[r2SCAN on r2SCAN+rVV10 geometries] amorphous SiO2 surface at a coverage of 4.1 OH per nm², C atom (in a molecule with no bond to the surface; bonded to 3 H and C; one of 4 alike) of intact adsorbed SiH2(NEt2)2, areal coverage of 0.69 per square nanometer (remark: one small patch, and a learned potential made the glass; the surface is metastable, as it has a lower form): Q_Bader of C (ground state) = 0.01 e, Bader charge of C with the core hole (hole charge included) = -1.10 e, Bader electron gain ΔN of the adsorbate in response to core ionization (overestimates the transferred charge) = 0.05, range of initial-state C 1s core-level shifts among like atoms (max − min) = 0.51 eV
[r2SCAN on r2SCAN+rVV10 geometries] clean Ru(0001) surface, C atom (in C4H10NSi; bonded to 2 H, N and C; one of 2 alike) of reacted SiH3(NEt2) (split into C4H10NSi (on Ru) and 3 × H (on Ru)), areal coverage of 0.99 per square nanometer (remark: other products may be lower): Q_Bader of C (ground state) = 0.31 e, Bader charge of C with the core hole (hole charge included) = -0.75 e, Bader electron gain ΔN of the adsorbate in response to core ionization (overestimates the transferred charge) = 0.63, range of initial-state C 1s core-level shifts among like atoms (max − min) = 0.12 eV